We ran PBE on SnGe2Si in Cm (uniaxial strain ∥ [100]: -1.5%) and found that its longest Si–neighbour distance in the first coordination sphere is 2.640 Å and its average strain perpendicular to the loading direction is 0.291 %. When Zr2Ti2Si3Ge in Pm ((100) biaxial strain, ε = +2.4%) is calculated with PBE, the longest Si–neighbour distance in the first coordination sphere is 3.012 Å and the lattice strain Δd/d0 of the (100) planes is -1.743 %. We ran r2SCAN on gamma-Ca2SiO4 in Pnma (-3% biaxial strain in the (001) plane) and found that its longest Si–neighbour distance in the first coordination sphere is 1.651 Å and its lattice strain Δd/d0 of the (001) planes is 2.272 %. We ran PBE on CrB-type YSi ((100) biaxial strain, ε = +2.4%) and found that its longest Si–neighbour distance in the first coordination sphere is 2.554 Å and its lattice strain Δd/d0 of the (100) planes is -1.528 %. We ran PBE on GeSi2N4 in P21/m (uniaxial strain ∥ [001]: +1.6%) and found that its longest Si–neighbour distance in the first coordination sphere is 1.766 Å and its average strain perpendicular to the loading direction is -0.445 %. When PdPtGeSi in Pm ((001) biaxial strain, ε = +0.5%) is calculated with PBEsol, the longest Si–neighbour distance in the first coordination sphere is 2.926 Å and the lattice strain Δd/d0 of the (001) planes is -0.541 %. When ZnSiO3 in Ibam (uniaxial strain ∥ [100]: +0.75%) is calculated with PBEsol, the longest Si–neighbour distance in the first coordination sphere is 1.631 Å and the average strain perpendicular to the loading direction is -0.314 %. We ran PBEsol on Ba2Si3Ge in Imm2 (uniaxial strain ∥ [010]: -1.5%) and found that its longest Si–neighbour distance in the first coordination sphere is 2.568 Å and its average strain perpendicular to the loading direction is 0.458 %.